Calculated properties

Crystal, Symmetry, Functional, Remark, Result, experimental value
orthorhombic V2O3, Pbca, r²SCAN+U, -, computed smallest direct gap 0.90 eV, "V2O3 (monoclinic, C2/c): optical gap 0.66 eV (low-temperature insulating phase)"
tetragonal Cs2FeCl4, I4/mmm, HSE06, -, computed smallest direct gap 4.08 eV, -
monoclinic BaSi2TeO8, C2/m, r2SCAN, -, computed smallest direct gap 3.53 eV; computed band gap including spin-orbit coupling 3.39 eV, -
trigonal FrAg3S2, P-3m1, HSE06, -, computed smallest direct gap 3.26 eV; computed band gap including spin-orbit coupling 2.87 eV; computed direct band gap with SOC 3.23 eV, -
monoclinic C16H16N2O4Zn, P2/c, HSE06, -, computed smallest direct gap 3.61 eV; computed band gap including spin-orbit coupling 3.60 eV, -
cubic HfTcPtAl, F-43m, r2SCAN, -, computed smallest direct gap 0.12 eV; computed band gap including spin-orbit coupling 0.06 eV, -
rhombohedral Y3BiS6, R-3, HSE06, -, computed smallest direct gap 3.04 eV; computed band gap including spin-orbit coupling 2.14 eV; computed direct band gap with SOC 2.36 eV, -
C15H17N3O2, P21, HSE06, -, computed smallest direct gap 4.29 eV; computed band gap including spin-orbit coupling 4.29 eV, -
tetragonal Cu2FeSiSe4, I-42m, GW (G₀W₀@r²SCAN), -, computed smallest direct gap 1.50 eV; computed band gap including spin-orbit coupling 1.29 eV; VBM quasiparticle weight Z 0.61; quasiparticle renormalization factor Z at the CBM 0.59, -
trigonal CsGd(SeO4)2, P-3, HSE06, -, computed smallest direct gap 6.19 eV, -
Rb3ScPu2S6, C2/m, HSE06, -, computed smallest direct gap 2.52 eV, -
ilmenite-type MgMnO3, -, HSE06, -, computed smallest direct gap 3.95 eV, -
monoclinic Tl3U2PuS6, C2/m, HSE06, -, computed smallest direct gap 0.92 eV, -
tetragonal K4TlI5, I4/m, HSE06, -, computed smallest direct gap 4.10 eV; computed band gap including spin-orbit coupling 3.61 eV; computed direct band gap with SOC 3.61 eV, -
triclinic C13H11CdNO7, P-1, HSE06, -, computed smallest direct gap 3.92 eV; computed band gap including spin-orbit coupling 3.92 eV, -
cubic ZrNiIrIn, F-43m, HSE06, -, computed smallest direct gap 1.03 eV, -
rhombohedral InZr3F15, R-3c, HSE06, -, computed smallest direct gap 7.95 eV; computed band gap including spin-orbit coupling 7.95 eV, -
monoclinic Si, P21/m, HSE06, -, computed smallest direct gap 1.38 eV; computed band gap including spin-orbit coupling 1.38 eV, "Si (cubic, Fd-3m): band gap 1.12 eV (298 K); Si (phase not stated): smallest direct gap 3.4 eV (4.2 K, at the Γ point)"
chalcopyrite ZnGeAs2, -, GW (G₀W₀@r²SCAN), -, computed smallest direct gap 1.02 eV; VBM quasiparticle weight Z 0.75; quasiparticle renormalization factor Z at the CBM 0.76; computed band gap including spin-orbit coupling 0.95 eV; computed direct band gap with SOC 0.95 eV, "band gap 1.15 eV (chalcopyrite, at Γ)"
triclinic BiTiNbO6, P1, GW (G₀W₀@r²SCAN), -, computed smallest direct gap 4.18 eV; VBM quasiparticle weight Z 0.76; quasiparticle renormalization factor Z at the CBM 0.76; computed band gap including spin-orbit coupling 3.88 eV; computed direct band gap with SOC 4.07 eV, -
orthorhombic Ca2PF, Pmmn, HSE06, -, computed smallest direct gap 1.91 eV; computed band gap including spin-orbit coupling 1.89 eV, -
CsTlAg2Cl4, I222, HSE06, -, computed smallest direct gap 4.03 eV; computed band gap including spin-orbit coupling 3.33 eV; computed direct band gap with SOC 3.71 eV, -
Ag5GaBr8, I-4m2, HSE06, -, computed smallest direct gap 2.98 eV; computed band gap including spin-orbit coupling 2.79 eV, -
monoclinic C12H13NO, P21, HSE06, -, computed smallest direct gap 2.77 eV; computed band gap including spin-orbit coupling 2.77 eV, -
Tl3CeSm2S6, C2/m, HSE06, 4f levels left out, computed smallest direct gap 2.70 eV, -
trigonal SrPdTeO6, P312, HSE06, -, computed smallest direct gap 3.46 eV; computed band gap including spin-orbit coupling 3.38 eV; computed direct band gap with SOC 3.41 eV, -
RbAgPS3, C2/m, HSE06, -, computed smallest direct gap 2.76 eV; computed band gap including spin-orbit coupling 2.71 eV, -
Na2PbNiF6, C2/m, HSE06, -, computed smallest direct gap 5.52 eV; computed band gap including spin-orbit coupling 5.21 eV, -
Cs3K2CeF9, P-3m1, HSE06, -, computed smallest direct gap 3.60 eV; computed band gap including spin-orbit coupling 3.52 eV, -
rhombohedral Mg3In2Se6, R3, HSE06, -, computed smallest direct gap 2.00 eV; computed band gap including spin-orbit coupling 1.97 eV, -
rhombohedral LaCu3Se3, R-3, HSE06, -, computed smallest direct gap 2.06 eV; computed band gap including spin-orbit coupling 1.76 eV, -
Ba3ScP3, Pnma, HSE06, -, computed smallest direct gap 1.73 eV; computed band gap including spin-orbit coupling 1.68 eV, -